DFT results

r2SCAN gives a (0 0 1)-oriented BaAg₂HfSe₄ surface (I222) (12.8 Å film) a surface energy of 0.25 J/m2.

PBEsol predicts that a (101̄0)-oriented CoPdSb₂ surface (P3̄m1) (6.8 Å film) has a density of states within about 0.2 eV of the Fermi level of 0.800 states/eV per atom.

HISS predicts that GeSi₅C₆ (Cm) has a density of states within about 0.4 eV of the Fermi level of 0.057 states/eV per atom.

HISS predicts that Ba₂YZrO₆ (C2/m) has a density of states within about 0.4 eV of the Fermi level of 0.663 states/eV per atom.

PBEsol gives a (110) film of TbPd2Sn (about 10 Å thick) a lattice constant a of 4.735 Å, a lattice constant b of 6.697 Å, a mean distance to the nearest neighbour of 2.786 Å and a height between the outermost atoms of 7.762 Å.

LDA gives a Sc dopant on a Ge site in germanium disulfide (GeS₂) (P4₂/nmc) (1 in 8) a computed widest gap near the Fermi level of 0.782 eV and a computed gap between filled and empty levels of 0.000 eV. In experiments on undoped GeS2 (amorphous, glass), the optical gap is 3.2 eV (approximate).

vdW-DF2 gives neutral Zn on the Hf site (13-fold site) in Hf₃Pt₂PdZnIn₂ (Cm) (27-atom cell) (remark: doubtful: a label or description may not fit the structure that was computed) a density of states within about 0.4 eV of the Fermi level of 0.467 states/eV per atom.

r2SCAN predicts that a thin (100)-oriented layer of HfTaSi (about 11 Å thick (on the ordered crystal's own axes), with Nb for the outermost Ta) has a work function of 4.08 eV.

r2SCAN predicts that a (101̄0)-oriented Zr₆CO₂ surface (P3̄1m) (4.9 Å film) has a computed band gap of 0.00 eV.

r2SCAN predicts that CaYPd₅Ge₂ (P4/mmm) has a density of states within about 0.4 eV of the Fermi level of 0.461 states/eV per atom.

r²SCAN+SOC predicts that Ag3Ga2 (R-3) (remark: doubtful) has a density of states within about 0.4 eV of the Fermi level of 0.244 states/eV per atom.

MVS gives Y₈PtSe₃S₄ (R3̄m) a density of states within about 0.4 eV of the Fermi level of 0.437 states/eV per atom.

optB86b-vdW predicts that a neutral Ir-on-Sn antisite (4-fold site) in CaIr2Sn2 (P4/nmm) (30-atom cell, from the pure elements) (remark: doubtful: it includes the strain energy of another functional's geometry) has a defect formation energy of 1.35 eV.

r2SCAN predicts that the (110) surface of Sc5MnCu4 (P4/mmm) (6.7 Å film) has a surface energy of 1.37 J/m2.

HSE06 gives Co₃RuAg₆Cu₆ (Pm) a computed band gap of 0.00 eV.

r²SCANh predicts that Al substituting for Zn in Sr2ZnNSb (P21/m) (1 in 8) has a net spin moment of the cell of 1 μB and a largest spin moment on one atom of 0.082 μB.